[rev-vdW-DF2//r2SCAN+rVV10] clean TiN(100), reaction [C6H6N]* + TiI4 → I* + [C6H6N]TiI3* at a full inhibitor layer of aniline (bound by aniline → C6H6N* + ½ H2; 4.5 per nm²), less one molecule per cell,, 1.78 nm² periodic slab model (remark: not checked against measurements; its electronic state is in doubt): energy barrier with respect to the adsorbed state = 0.95 eV
[transition-state theory on optB88-vdW//r2SCAN+rVV10] a-SiO2 (4.1 OH/nm²), reaction O-[C5H10F3Si]* + HfCl4 → O-HfCl3* + [C5H10F3Si]Cl at a full inhibitor layer of (dimethylamino)dimethyl(3,3,3-trifluoropropyl)silane (bound by SiMe2(C2H4CF3)(NMe2) + H* → SiC5H10F3* + C2H7N; 2.1 per nm²), 1.45 nm² slab cell, gas phase at 10 Pa (remark: not checked against measurements; one patch of a glass that a learned potential made; the slab has a lower form; with estimated vibrations): lg(r_net / s⁻¹) per site, competing pathways excluded, T = 150 °C = -16.7, lg(r_net / s⁻¹) per site, competing pathways excluded, T = 250 °C = -13.6, lg(r_net / s⁻¹) per site, competing pathways excluded, T = 350 °C = -11.5
[transition-state theory on r2SCAN+rVV10 (no better than guessing on published processes)] bare Mo(110) versus amorphous Si2N2O with 1.7 NH2, 3.4 OH and 3.4 NH per nm², initial uptake of bis(ethylbenzene)molybdenum with no inhibitor, partial pressure of the precursor: 10 Pa (remark: this method missed its lab check on sticking probabilities; first steps on ideal surfaces, not a film's selectivity; one patch of a glass that a learned potential made; the limits are for a further step that takes 1 s or no time; the slab has a lower form; this approach missed its lab check on selectivity; uptake on Mo(110) may be too high; uptake on Si2N2O is rough): lower limit of log10 r_uptake(Mo(110)) − log10 r_uptake(Si2N2O) at 150 °C = 11.8, lower limit of log10 r_uptake(Mo(110)) − log10 r_uptake(Si2N2O) at 250 °C = 10.7, lower limit of log10 r_uptake(Mo(110)) − log10 r_uptake(Si2N2O) at 350 °C = 9.9, log10(uptake rate on Mo(110) / uptake rate on Si2N2O) at 150 °C, upper limit = 18.0, log10(uptake rate on Mo(110) / uptake rate on Si2N2O) at 250 °C, upper limit = 18.2, log10(uptake rate on Mo(110) / uptake rate on Si2N2O) at 350 °C, upper limit = 18.3
[transition-state theory on optB88-vdW//r2SCAN+rVV10] clean c-TaN(100), distorted, HfCl4 adsorbed on a full inhibitor layer of butylphosphonic acid (bound by BuPO3H2 → PC4H10O3* + ½ H2; 5.2 per nm²), less one molecule per cell,, 1.54 nm² slab cell, gas phase at 10 Pa (remark: not checked against measurements; its electronic state is in doubt; the adsorbed precursor has a lower state, perhaps behind a barrier; the ideal slab's distortion is peculiar to this cell; the reference layer relaxed to a lower form; with estimated vibrations): lg θeq for molecular adsorption at 250 °C, with no reactions considered = -6.3
[transition-state theory on rev-vdW-DF2//r2SCAN+rVV10] pristine Cu(111), reaction [C4H7O2]* + HfCl4 → Cl* + [C4H7O2]HfCl3* at a full inhibitor layer of butanoic acid (bound by nPrCOOH → C4H7O2* + ½ H2; 6.1 per nm²), 1.48 nm² slab cell, gas phase at 10 Pa (remark: not checked against measurements; from a constrained structure, not a true saddle; the product can fall back, so it assumes a further step that takes 1 s; the top may be a constrained point on the way into the layer; with estimated vibrations): lg(r_net / s⁻¹) per site, competing pathways excluded, T = 150 °C = -19.5, lg(r_net / s⁻¹) per site, competing pathways excluded, T = 250 °C = -17.7, lg(r_net / s⁻¹) per site, competing pathways excluded, T = 350 °C = -17.0
[transition-state theory on r2SCAN+rVV10] pristine Ru(0001), reaction [C4H9S]* + Ru(acac)2(CO)2 → [C4H9S]Ru(acac)2(CO)* + CO (Ru(acac)2(CO)2 = bis(acetylacetonato)dicarbonylruthenium) at a full inhibitor layer of butanethiol (bound by BuSH → C4H9S* + ½ H2; 5.7 per nm²), 1.57 nm² slab cell, gas phase at 10 Pa (remark: not checked against measurements; from a constrained structure, not a true saddle; with estimated vibrations): log10 of the prefactor of the reaction from the adsorbed state in s⁻¹ at 250 °C = 11.4, log10(k/s⁻¹) from the adsorbed state at 250 °C = -62.4
[rev-vdW-DF2//r2SCAN+rVV10] (110)-oriented silicon terminated with one hydrogen per topmost surface atom, reaction Si-H* + Hf(MeCp)2Me(OMe) → Si-Hf(MeCp)2Me* + MeOH (Hf(MeCp)2Me(OMe) = methoxo(methyl)bis(methylcyclopentadienyl)hafnium), 1.25 nm² periodic slab model (remark: r2SCAN+rVV10 missed its lab check on barriers; a lower path may exist; the saddle may be that of another motion): energy barrier with respect to the adsorbed state = 2.23 eV, saddle-point energy relative to the isolated reactants = 1.66 eV
[transition-state theory on optB88-vdW//r2SCAN+rVV10] amorphous HfO2 with 6.7 OH per nm², reaction [C6H5N]H* + ZrCp(NMe2)3 → [C6H5N]Zr(C5H5)(NMe2)2* + HNMe2 (ZrCp(NMe2)3 = (cyclopentadienyl)tris(dimethylamido)zirconium) at a full inhibitor layer of aniline (bound by aniline + OH* → C6H6N* + H2O; 4.2 per nm²), 1.19 nm² cell, gas at 10 Pa (remark: not checked against measurements; from a constrained structure, not a true saddle; one patch of a glass that a learned potential made; with estimated vibrations): log10(k/s⁻¹) from the adsorbed state at 250 °C = -24.2
[rev-vdW-DF2//r2SCAN+rVV10] hydroxylated wurtzite ZnO(0001) (5.6 bridging OH/nm²), reaction Ru(EtCp)2 → Ru(EtCp)* + EtCp* (Ru(EtCp)2 = bis(ethylcyclopentadienyl)ruthenium), 1.08 nm² periodic slab model (remark: r2SCAN+rVV10 missed its lab check on barriers; crowded by its periodic images; the polar slab has an unscreened field; the saddle covers only part of the step): energy barrier with respect to the adsorbed state = 1.63 eV, saddle-point energy relative to the isolated reactants = 0.78 eV
[transition-state theory on r2SCAN+rVV10] pristine W(110), reaction [C2H5O]* + HfCl4 → Cl* + [C2H5O]HfCl3 at a full inhibitor layer of ethanol (bound by EtOH → C2H5O* + ½ H2; 6.7 per nm²), 1.48 nm² slab cell, gas phase at 10 Pa (remark: not checked against measurements; a higher saddle may lie on the way; a lower path may exist; an unconfirmed saddle; with estimated vibrations): log10 of the prefactor of the reaction from the adsorbed state in s⁻¹ at 250 °C = 11.3
[HSE06-D3(BJ)//r2SCAN+rVV10] amorphous MoO3 surface bearing 4.1 OH groups per square nanometer, a model of the native oxide on Mo metal, reaction C5H5N* + H2O → C5H5NO + 2 H* at a full inhibitor layer of pyridine (bound by pyridine → C5H4N* + H*; 2.0 per nm²), 1.46 nm² periodic slab model (remark: r2SCAN+rVV10 missed its lab check on layers' densities and losses; one patch of a glass that a learned potential made): ΔE, separated reactants → separated products = 1.37 eV, E(separated products) − E(separated reactants), with the surface annealed = 1.05 eV
[HSE06-D3(BJ)//r2SCAN+rVV10] bare Ge(100), with buckled dimers (p(2×2)), reaction Si3H8 → Si2H5* + SiH3*, 1.28 nm² cell (remark: not checked against measurements): reaction energy from the separated reactants to the adsorbed products = -2.43 eV